First-principles data

PBEsol on HSE06 geometries predicts that Pt on Si's site in 3C-SiC in F-43m (3C polytype, charge -1, spin 3/2, about Td symmetry, nucleus: Si with 4 C at 1.87 to 1.89 Å, 6.17 Å from the atom with the most spin, mean of 12 alike) has a N↑ − N↓ in the atom's Voronoi cell of 0.007 electrons.

r²SCAN on HSE06 geometries gives a complex of an yttrium atom occupying a hafnium lattice site and an indium atom occupying a hafnium lattice site (YHf–InHf) in monoclinic HfO2 (charge -1, spin 1/2, about C1 symmetry, nucleus: Y with 7 O at 2.17 to 2.34 Å, part of the defect, 4.3 Å from the atom with the most spin) (remark: this charge is never the stable one) a N↑ − N↓ in the atom's Voronoi cell of 0.002 electrons.